Simulation summary

crystal & symmetry & system & method & result \\
\hline
CuCr$_{5}$Se$_{8}$ & I$\bar{4}$m2, #119 & - & optB88-vdW & density of states within about 0.4 eV of the Fermi level 0.304 states/eV per atom; spin polarisation near the Fermi level 95.02 %; largest spin moment on one atom 3.426 μB \\
Sr$_{2}$CaIr & Pnma, #62 & neutral Xe in an interstitial position, 32-atom cell & OFR2 & density of states within about 0.4 eV of the Fermi level 0.558 states/eV per atom \\